First-principles data

D022 TiAl3 [I4/mmm], Sc substituting for Al (site 1 of 2), 1 in 27; r2SCAN meta-GGA; density of states within about 0.4 eV of the Fermi level: 0.473 states/eV per atom
cubic MgInCl$_{3}$ [Pm-3m, No. 221], point defect V$_\text{Cl}^{0}$, 40-atom supercell; HSE06 hybrid DFT; calculated widest gap near the Fermi level: 3.375 eV; calculated gap between filled and empty levels: 0.000 eV
Ba3InSe4Cl [I4/mcm], neutral Ba vacancy (14-fold site), 36-atom cell, from the pure elements; r2SCAN+rVV10; formation energy: 8.08 eV
monoclinic ScIn$_{3}$Ga$_{4}$N$_{8}$ [Pm, No. 6], point defect O$_\text{N}$ (site 8 of 8), substitution level 1/16; DFT-LDA (remark: doubtful: it includes the strain energy of another functional's geometry); substitution energy: -1.34 eV
LiYS2 [I41/amd], neutral Li interstitial, 32-atom cell; r2SCAN meta-GGA; largest shift of a host atom: 0.619 Å
cubic YPtPdIn [F-43m, No. 216]; r2SCAN meta-GGA; density of states within about 0.4 eV of the Fermi level: 0.464 states/eV per atom
tetragonal Pt$_{2}$CuAl$_{2}$ [P4/mbm, No. 127], point defect Ir$_\text{Pt}$, substitution level 1/12; r2SCAN+rVV10; density of states within about 0.4 eV of the Fermi level: 0.225 states/eV per atom
tetragonal MgPt$_{2}$In(100) surface [I4/mmm, No. 139], slab thickness = 6.2 Å; r2SCAN meta-GGA; density of states within about 0.2 eV of the Fermi level: 0.410 states/eV per atom
orthorhombic TiPtPd [Pnma, No. 62], point defect Zr$_\text{Ti}$, substitution level 1/8; HSE06 hybrid DFT; density of states within about 0.4 eV of the Fermi level: 0.420 states/eV per atom
ScSbO4 [P21/c], (001) surface, 13.2 Å film; SCAN+rVV10; ionization energy: 7.14 eV
NaTi15Al8N8 [P3m1]; HSE06 hybrid DFT; density of states within about 0.4 eV of the Fermi level: 0.308 states/eV per atom
orthorhombic Hf$_{2}$TiNi$_{4}$Si$_{4}$ [Immm, No. 71], point defect Co$_\text{Ni}$, substitution level 1/12; rev-vdW-DF2; density of states within about 0.4 eV of the Fermi level: 0.445 states/eV per atom
orthorhombic Sr$_{2}$ZnO$_{3}$ [Immm, No. 71], point defect N$_\text{O}$ (next to 1 Zn), substitution level 1/15; HSE06 hybrid DFT; lattice constant a: 3.497 Å; lattice constant b: 4.000 Å; lattice constant c: 12.96 Å; mean distance from the doped site to its nearest neighbour: 1.931 Å; change in volume per atom: 1.134 %
SrCo4Ge6 [I-42m], (001) surface, 8.5 Å film; HSE06 hybrid DFT; electron affinity: 4.19 eV
hexagonal Fe$_{3}$Ge, point defect Pd$_\text{Ge}$, substitution level 1/6; rMS-RPBEl (remark: doubtful: it includes the strain energy of another functional's geometry); substitution energy: 0.91 eV
TaGeSb, thin (100)-oriented layer, slab thickness of about 7 Å, indexed in the ordered cell, Ta atoms nearest the surface replaced with Zr; r2SCAN meta-GGA; density of states within about 0.2 eV of the Fermi level: 0.435 states/eV per atom
tetragonal SnGe$_{4}$C$_{2}$Si [I-4, No. 82]; r2SCAN meta-GGA; hole mass (harmonic mean over directions): 0.513 m_e; median energy of the optical transitions: 3.809 eV; energy of mixing from SnGe6Si and SnC6Si in the I-4 structure: 199.1 meV/atom
trigonal lutetium trihydride (LuH$_{3}$) [P-3c1, No. 165], point defect V$_\text{H}^{0}$ (next to 9 H and 3 Lu), hydrogen-rich, 24 atoms/cell; DFT-LDA (remark: doubtful: it includes the strain energy of another functional's geometry); formation energy: 1.37 eV
monoclinic Cr$_{3}$FeCo$_{8}$ [Cm, No. 8]; HSE06 hybrid DFT (remark: doubtful: it includes the strain energy of another functional's geometry); energy of mixing from CrCo2 and FeCo2 in the Cmcm structure: 284.0 meV/atom
antiperovskite Ni$_{3}$ZnC, point defect Al$_\text{Zn}$, substitution level 1/8; r2SCAN meta-GGA; substitution energy: -0.89 eV
tetragonal Co$_{2}$PtNi$_{2}$Al$_{5}$ [P4mm, No. 99], point defect Pt$_\text{Co}^{0}$ (site 2 of 2), 40-atom supercell; r2SCAN meta-GGA; density of states within about 0.4 eV of the Fermi level: 0.374 states/eV per atom; spin polarisation near the Fermi level: 13.67 %; largest spin moment on one atom: 0.902 μB
rhombohedral PtNi$_{2}$Sn$_{4}$(0001) surface [R-3m, No. 166], slab thickness = 8.9 Å; r2SCAN+rVV10; density of states within about 0.2 eV of the Fermi level: 0.506 states/eV per atom
Ga4NAs2Sb [I-42m], (100) surface, 8.3 Å film; r2SCAN meta-GGA (remark: doubtful: the cells may differ in a second way, such as a distortion that only some of them made, so their differences needn't come from the stated change); work function: 4.50 eV
Y6Cu6InGe2 [C2/m]; r2SCAN meta-GGA; volume: 20.2 Å³ per atom